Crystal	Space group	System	Theory	Remark	Result
Al$_5$As$_4$In$_2$P$_3$	R3m	-	LDA	doubtful: it includes the strain energy of another functional's geometry	formation energy -0.42 eV atom⁻¹
BaF$_2$Li$_2$S$_2$Sr	P4mm	-	vdW-DF2	-	min. optical phonon freq. at Γ (imag. as negative) 85.01 cm-1
Ag2BiAlSe4	C2/m	-	PBEsol	-	formation energy -0.35 eV atom⁻¹
La3Au3Sb2AsH3	R3	-	PBEsol	-	formation energy -0.80 eV atom⁻¹
C$_{10}$Cl$_4$N$_4$S$_4$	P2$_1$/c	-	r2SCAN	doubtful: it includes the strain energy of another functional's geometry	formation energy 0.09 eV atom⁻¹
Hf$_3$O$_{11}$Sr$_4$Ti	Pm	-	HSE06	doubtful	calculated energy gap 0.61 eV
PtSeTl	C2/m	-	OFR2	doubtful: it includes the strain energy of another functional's geometry	formation energy -0.35 eV atom⁻¹
LaNiNb2O7Cl	P4/mmm	-	PBEsol	doubtful	V/N 14.3 Å³ per atom
Fe$_2$ReSi	Fm$\bar{3}$m	-	OFR2	-	calculated energy gap 0.00 eV
H$_6$Rb$_2$Si	Fm$\bar{3}$m	-	PET-OMAD-S (machine-learned potential)	-	V/N 14.2 Å³ per atom
MoNb$_2$O$_8$	Cmm2	on the lattice of V2MoO8	PBEsol	-	CBM effective mass 0.75 mₑ
Li$_2$PtSr	Cmcm	-	r2SCAN	-	V/N 22.7 Å³ per atom
PSb2Te4	R-3m	-	r2SCAN+rVV10	-	calculated energy gap 0.00 eV
Co$_7$Rh$_5$	P3m1	-	MACE-MPA-0 (machine-learned potential)	without LO-TO splitting	maximum zone-center phonon frequency (no LO-TO splitting) 257 cm-1
GaMoNi$_2$	P4/mmm	-	PBEsol	-	electronic density of states near the Fermi level (within about 0.2 eV) 0.803 states/eV per atom; Fermi-surface average of v$_F$ 3.798 10⁵ m/s
BInN$_2$	P3m1	-	PET-OMat-S (machine-learned potential)	-	formation energy 0.14 eV atom⁻¹
TeTi$_3$	Pm$\bar{3}$n	-1% uniaxial strain along [001]	PET-MAD-S 1.6 (machine-learned potential)	-	V/N 17.2 Å³ per atom
Ta$_2$Te$_9$	C2/c	-	HSE06+D3(BJ)	-	calculated energy gap 0.71 eV
AlBaGa$_2$Zn	I$\bar{4}$m2	-	PBEsol+D3	-	electronic density of states near the Fermi level (within about 0.2 eV) 0.333 states/eV per atom
Ga$_3$Ru$_8$SiV$_4$	Pmmm	-	r2SCAN	-	calculated energy gap 0.00 eV
Mo$_3$Ti$_2$	R$\bar{3}$m	-	r2SCAN	-	crystal density 8.100 g/cm3; nearest-neighbor distance averaged over all atoms 2.675 Å; a 4.431 Å; c 13.88 Å; mean bond length between the Ti site and its 14 nearest neighbours 2.915 Å
CaCuF$_2$O$_2$Sr	Cmcm	on the lattice of SrPbCuO2F2	PBEsol	-	K$_0$ 68 GPa
Ca$_6$F$_6$O$_2$S	P$\bar{3}$1m	-	rVV10	-	calculated energy gap 4.08 eV
BaSn	P6$_3$/mmc	-	LDA	doubtful	electronic density of states near the Fermi level (within about 0.2 eV) 1.059 states/eV per atom; Fermi-surface average of v$_F$ 3.777 10⁵ m/s